Calculated properties

Formula; Space group; Functional; Result
trigonal Sr2YS3; P-3m1, #164; r²SCAN; "bare Drude plasma energy 3.20 eV; smallest eigenvalue of the unscreened plasma frequency tensor 1.50 eV; lowest plasmon frequency 1.83 eV; interband threshold energy Eib 0.83 eV; extent of the optically clear region above the plasmon energy 2.04 eV; solar-weighted absorptance of an optically thick sample 61 %"
tetragonal Hf4Pd15Au; P4/mmm, #123; r²SCAN; "bare Drude plasma energy 3.48 eV; smallest eigenvalue of the unscreened plasma frequency tensor 2.34 eV; lowest plasmon frequency 9.48 eV; solar-weighted absorptance of an optically thick sample 46 %; VLT (10 nm film) 10 %; energy width ΔE of the hyperbolic window 0.00 eV"
tetragonal Mg2Pd9Sn; I4mm, #107; r²SCAN; "bare Drude plasma energy 3.61 eV; smallest eigenvalue of the unscreened plasma frequency tensor 3.43 eV; LSPR quality factor −ε′/ε″ (λ = 633 nm) 0.53; solar-weighted absorptance of an optically thick sample 34 %; VLT (10 nm film) 26 %; energy width ΔE of the hyperbolic window 0.00 eV"
Zr5Si2Bi2; Cmce; r²SCAN; "bare Drude plasma energy 2.16 eV; smallest eigenvalue of the unscreened plasma frequency tensor 1.65 eV; lowest plasmon frequency 17.07 eV; solar-weighted absorptance of an optically thick sample 48 %; VLT (10 nm film) 30 %; energy width ΔE of the hyperbolic window 0.00 eV"
orthorhombic Y2Au3Al; Fmmm, #69; r²SCAN; "bare Drude plasma energy 4.58 eV; smallest eigenvalue of the unscreened plasma frequency tensor 4.36 eV; lowest plasmon frequency 12.55 eV; LSPR quality factor −ε′/ε″ (λ = 633 nm) 0.53; solar-weighted absorptance of an optically thick sample 37 %; VLT (10 nm film) 40 %"
orthorhombic AgZnGa2; Pmna, #53; r²SCAN; "bare Drude plasma energy 7.93 eV; smallest eigenvalue of the unscreened plasma frequency tensor 7.42 eV; lowest plasmon frequency 12.14 eV; LSPR quality factor −ε′/ε″ (λ = 633 nm) 1.1; solar-weighted absorptance of an optically thick sample 20 %; VLT (10 nm film) 12 %"
tetragonal Nb4ZnGa; P4/mcc, #124; r²SCAN; "bare Drude plasma energy 3.52 eV; smallest eigenvalue of the unscreened plasma frequency tensor 3.06 eV; lowest plasmon frequency 18.60 eV; solar-weighted absorptance of an optically thick sample 40 %; VLT (10 nm film) 19 %; energy width ΔE of the hyperbolic window 0.00 eV"
tetragonal NbNi5Cu2; I4/mmm, #139; r²SCAN; "bare Drude plasma energy 3.12 eV; smallest eigenvalue of the unscreened plasma frequency tensor 2.86 eV; lowest plasmon frequency 11.95 eV; LSPR quality factor −ε′/ε″ (λ = 633 nm) 0.25; solar-weighted absorptance of an optically thick sample 35 %; VLT (10 nm film) 15 %"
trigonal Y2Au6Zn; P-3m1, #164; r²SCAN; "bare Drude plasma energy 5.15 eV; smallest eigenvalue of the unscreened plasma frequency tensor 4.91 eV; lowest plasmon frequency 11.17 eV; LSPR quality factor −ε′/ε″ (λ = 633 nm) 1.1; solar-weighted absorptance of an optically thick sample 29 %; VLT (10 nm film) 33 %"
monoclinic AuZn13; C2/m, #12; r²SCAN; "bare Drude plasma energy 6.22 eV; smallest eigenvalue of the unscreened plasma frequency tensor 5.55 eV; lowest plasmon frequency 12.15 eV; LSPR quality factor −ε′/ε″ (λ = 633 nm) 0.64; solar-weighted absorptance of an optically thick sample 22 %; VLT (10 nm film) 9 %"
RhCu3Al6; P3m1; r²SCAN; "bare Drude plasma energy 5.18 eV; smallest eigenvalue of the unscreened plasma frequency tensor 3.14 eV; lowest plasmon frequency 16.81 eV; solar-weighted absorptance of an optically thick sample 43 %; VLT (10 nm film) 20 %; energy width ΔE of the hyperbolic window 0.08 eV"
orthorhombic Mg3Zr2Ga3; Pmmm, #47; r²SCAN; "bare Drude plasma energy 4.37 eV; smallest eigenvalue of the unscreened plasma frequency tensor 3.63 eV; lowest plasmon frequency 14.56 eV; solar-weighted absorptance of an optically thick sample 46 %; VLT (10 nm film) 21 %; energy width ΔE of the hyperbolic window 0.00 eV"
tetragonal Pd7ZnAs2; I4/mmm, #139; r²SCAN; "bare Drude plasma energy 4.67 eV; smallest eigenvalue of the unscreened plasma frequency tensor 4.30 eV; LSPR quality factor −ε′/ε″ (λ = 633 nm) 0.39; solar-weighted absorptance of an optically thick sample 38 %; VLT (10 nm film) 28 %; energy width ΔE of the hyperbolic window 0.00 eV"
tetragonal Y3Zn2Al; P4/mmm, #123; r²SCAN; "bare Drude plasma energy 3.59 eV; smallest eigenvalue of the unscreened plasma frequency tensor 3.38 eV; lowest plasmon frequency 12.98 eV; solar-weighted absorptance of an optically thick sample 46 %; VLT (10 nm film) 22 %; energy width ΔE of the hyperbolic window 0.00 eV"
tetragonal Li2PdH2; I4/mmm, #139; r²SCAN; "bare Drude plasma energy 3.24 eV; smallest eigenvalue of the unscreened plasma frequency tensor 0.92 eV; lowest plasmon frequency 4.37 eV; interband threshold energy Eib 0.40 eV; extent of the optically clear region above the plasmon energy 0.00 eV; LSPR quality factor −ε′/ε″ (λ = 633 nm) 1.9"
orthorhombic Mg2Pd8Bi; Immm, #71; r²SCAN; "bare Drude plasma energy 4.30 eV; smallest eigenvalue of the unscreened plasma frequency tensor 3.83 eV; LSPR quality factor −ε′/ε″ (λ = 633 nm) 0.46; solar-weighted absorptance of an optically thick sample 36 %; VLT (10 nm film) 29 %; energy width ΔE of the hyperbolic window 0.00 eV"
Ca2LaAg2Sn2; R-3m; r²SCAN; "bare Drude plasma energy 2.29 eV; smallest eigenvalue of the unscreened plasma frequency tensor 2.11 eV; lowest plasmon frequency 10.74 eV; solar-weighted absorptance of an optically thick sample 53 %; VLT (10 nm film) 24 %; energy width ΔE of the hyperbolic window 0.00 eV"
LaPd6Au6; Immm; r²SCAN; "bare Drude plasma energy 4.32 eV; smallest eigenvalue of the unscreened plasma frequency tensor 4.19 eV; LSPR quality factor −ε′/ε″ (λ = 633 nm) 0.25; solar-weighted absorptance of an optically thick sample 39 %; VLT (10 nm film) 28 %; energy width ΔE of the hyperbolic window 0.00 eV"
cubic VCrFeSi; F-43m, #216; r²SCAN; "bare Drude plasma energy 2.83 eV; lowest plasmon frequency 9.69 eV; solar-weighted absorptance of an optically thick sample 45 %; VLT (10 nm film) 10 %; mean interband ε″ (800–2500 nm) 20"
orthorhombic Tl2Ag2F7; Cmmm, #65; r²SCAN; "bare Drude plasma energy 2.58 eV; smallest eigenvalue of the unscreened plasma frequency tensor 1.41 eV; lowest plasmon frequency 1.82 eV; interband threshold energy Eib 4.67 eV; extent of the optically clear region above the plasmon energy 2.85 eV; solar-weighted absorptance of an optically thick sample 72 %"
orthorhombic Pd4SiP; Pnma, #62; r²SCAN; "bare Drude plasma energy 3.30 eV; smallest eigenvalue of the unscreened plasma frequency tensor 2.94 eV; lowest plasmon frequency 18.17 eV; solar-weighted absorptance of an optically thick sample 44 %; VLT (10 nm film) 24 %; energy width ΔE of the hyperbolic window 0.00 eV"
trigonal SrLaAg2Ge2; P-3m1, #164; r²SCAN; "bare Drude plasma energy 2.97 eV; smallest eigenvalue of the unscreened plasma frequency tensor 1.31 eV; lowest plasmon frequency 11.91 eV; solar-weighted absorptance of an optically thick sample 49 %; VLT (10 nm film) 37 %; energy width ΔE of the hyperbolic window 0.00 eV"
Sr5Pd2Ga; I4/mcm; r²SCAN; "bare Drude plasma energy 1.97 eV; lowest plasmon frequency 9.26 eV; LSPR quality factor −ε′/ε″ (λ = 633 nm) 0.25; solar-weighted absorptance of an optically thick sample 44 %; VLT (10 nm film) 36 %; energy width ΔE of the hyperbolic window 0.00 eV"
rhombohedral BaAu4Ga2Al; R-3m, #166; r²SCAN; "bare Drude plasma energy 5.37 eV; smallest eigenvalue of the unscreened plasma frequency tensor 2.27 eV; lowest plasmon frequency 11.05 eV; LSPR quality factor −ε′/ε″ (λ = 633 nm) 0.29; solar-weighted absorptance of an optically thick sample 32 %; VLT (10 nm film) 20 %"